DFT results

Calculations on a two-dimensional structure of ordered MoS1.5Se0.5 (uniaxial strain of -0.75% parallel to the shortest primitive vector) with r2SCAN yield an in-plane transverse strain of 0.191 %.